DFT results

We ran r2SCAN+D3(BJ) on the As(Se) defect in S4Se2Sn2Zr in #12 (1-in-12 replacement) (remark: doubtful: a label or description may not fit the structure that was computed) and found that its mean dopant–neighbour distance over the 3 closest atoms is 2.621 Å.
We ran r2SCAN+rVV10 on the Pb(Ge) defect in GeS in #11 (with 6.25% lead) (remark: doubtful: a label or description may not fit the structure that was computed) and found that its mean dopant–neighbour distance over the 3 closest atoms is 2.801 Å.
We ran DFT-r2SCAN on the S(P) defect (site 1 of 3) in Co12P7Y2 in #174 (1-in-14 replacement) and found that its mean dopant–neighbour distance over the 3 closest atoms is 2.077 Å.
When the P(O) defect (3-fold site) in O4WZn2 in #15 (1-in-16 replacement) is calculated with DFT-r2SCAN, the mean dopant–neighbour distance over the 3 closest atoms is 2.334 Å and the relative change in mean atomic volume is 2.577 %.
When Hg substituting for Sb in SbAsS3 in Pnma (1 in 8) is calculated with r2SCAN+D3(BJ), the mean dopant–neighbour distance over the 3 closest atoms is 2.454 Å.
We ran r2SCAN+D3(BJ) on the Bi(Se) defect (site 3 of 3) in Hf2SSe5Sn in #8 (1-in-30 replacement) and found that its mean dopant–neighbour distance over the 3 closest atoms is 2.783 Å and its relative change in mean atomic volume is 3.016 %.
When the Bi(Mo) defect in MoS2Te2W in #11 (1-in-4 replacement) is calculated with r2SCAN+D3(BJ), the mean dopant–neighbour distance over the 3 closest atoms is 2.735 Å and the relative change in mean atomic volume is 3.967 %.
We ran DFT-r2SCAN on the Au(Ag) defect in monoclinic Ag2CO3 (1-in-12 replacement) (remark: doubtful: the result may have an error that comes from the set-up or the analysis) and found that its mean dopant–neighbour distance over the 3 closest atoms is 2.284 Å.
We ran r2SCAN+D3(BJ) on Sb substituting for Se (next to 1 Sn and 2 Ta) in VSn2TaSe8 in P2/m (1 in 16) and found that its mean dopant–neighbour distance over the 3 closest atoms is 2.769 Å and its relative change in mean atomic volume is 4.159 %.
We ran r2SCAN+D3(BJ) on the Sb(Se) defect (site 2 of 2) in 4Hb-Se2Ta (1-in-32 replacement) (remark: doubtful: the cells may differ in a second way, such as a distortion that only some of them made, so their differences needn't come from the stated change) and found that its mean dopant–neighbour distance over the 3 closest atoms is 2.803 Å.
When the P(Te) defect (site 2 of 3) in monoclinic TaTe2 in #12 (1-in-18 replacement) is calculated with r2SCAN+D3(BJ), the mean dopant–neighbour distance over the 3 closest atoms is 2.500 Å.
When Br substituting for I in a sheet of AcPtI (25% Br) is calculated with DFT-HSE06, the mean dopant–neighbour distance over the 3 closest atoms is 3.230 Å.
We ran DFT-r2SCAN on the P(O) defect (site 2 of 3) in Au3O6Sc in #2 (with 16.7% phosphorus) and found that its mean dopant–neighbour distance over the 3 closest atoms is 1.780 Å and its relative change in mean atomic volume is 13.53 %.
When the Cl(S) defect (site 4 of 4) in S4Se2SnW2 in #1 (1-in-16 replacement) is calculated with r2SCAN+rVV10 (remark: doubtful: the result may have an error that comes from the set-up or the analysis), the mean dopant–neighbour distance over the 3 closest atoms is 2.713 Å.
We ran DFT-r2SCAN on the Sn(I) defect (site 3 of 4) in AuI4KO12 in #1 (with 25% tin) and found that its mean dopant–neighbour distance over the 3 closest atoms is 2.031 Å and its relative change in mean atomic volume is -9.830 %.
When P substituting for S (next to 1 Cr and 2 In) in a sheet of InCrS3 (1 in 12) is calculated with DFT-r2SCAN, the mean dopant–neighbour distance over the 3 closest atoms is 2.454 Å.